Calculated properties

* Cu<sub>2</sub>SiTe<sub>2</sub>S (Cmc2<sub>1</sub>, #36): DFT (r2SCAN) modulus of rigidity 30 GPa, elastic modulus (E) 79 GPa
* Te<sub>2</sub>SO<sub>7</sub> (Pmn2<sub>1</sub>, #31): r²SCAN+rVV10 K<sub>0</sub> 38 GPa
* GaAlSb2 (R3m): Meep, on r²SCAN+rVV10 with the gap of HSE06 wire-grid polarizer extinction ratio at 365 nm 32.2 dB, transmittance of the wire-grid polariser at a wavelength of 365 nm 58 %
* Er4Rh7Ge6 (Im-3m): DFT (r2SCAN) (remark: 4f moments left out) magnetization M 0.00 Bohr magnetons per atom
* Zn<sub>5</sub>In<sub>2</sub>S<sub>8</sub> (zinc indium sulfide) (I-4m2, #119): DFT (r2SCAN) density 4.17 g/cc, energy relative to competing phases 27 meV/atom, E<sub>coh</sub> per atom 3.25 eV atom⁻¹
* Cu<sub>2</sub>CdGeTeS<sub>3</sub> (Cm, #8): DFT (r2SCAN) r2SCAN Boltzmann-transport lattice thermal conductivity κ<sub>l</sub> along the best-conducting direction at 300 K 3.93 W/(m K)
* LiHgVO4 (P-421m): r²SCAN+U density 5.54 g/cc, energy relative to competing phases 2 meV/atom
* CaAlSiH (P3m1, #156): DFT (r2SCAN) magnetization M 0.00 Bohr magnetons per atom